Task: estimate the RPBE//r2SCAN+rVV10 result for the reaction OH(surface) + 1/2 Cl2(g) → Cl(surface) + 1/2 O2(g) + 1/2 H2(g) on hydroxylated monoclinic HfO2(001), with 7.6 bridging OH per nm², after replacing 1.9 OH per nm² by Cl (1.05 nm² supercell) (remark: not checked against measurements).
Answer: mean reaction energy (from zero up to this coverage) 1.28 eV

Q: What does rev-vdW-DF2//r2SCAN+rVV10 give for the reaction Br(g) → Br(surface) on bare Al(110) following bromine adsorption, 17.8 × 10¹⁴ cm⁻² Br added (0.90 nm² supercell) (remark: r2SCAN+rVV10 missed its lab check; a rebuilt layer, which a real surface needn't reach)?
A: The mean reaction energy (from zero up to this coverage) is -2.91 eV.

Task: estimate the r2SCAN+rVV10 result for the reaction HCl(g) → HCl(surface, split or whole) on silicon (111) surface, fully hydrogen-terminated with one H per top Si atom, after adsorbing 1.7 HCl per nm² (1.15 nm² supercell) (remark: this method missed its lab check on metals; a rebuilt layer, which a real surface needn't reach).
Answer: mean reaction energy (from zero up to this coverage) -0.36 eV and mean reaction energy (from 0.9 per nm² up to this coverage) -0.42 eV